First-principles data

| Crystal | Case | Theory | Average anion displacement during polarization switching, measured against the cations [Å] | Effective charge per anion over the polarization reversal path [e] |
|---|---|---|---|---|
| Ce-doped polar orthorhombic HfO2 (Pca2₁) with Ce on 12.5% of cation sites | biaxially strained (+2%) (111) film, single Hf28Ce4O64 SQS, coherent polarization reversal by exchange of the polar and nonpolar spacer layers | r2SCAN+rVV10 | 0.500 | -1.92 |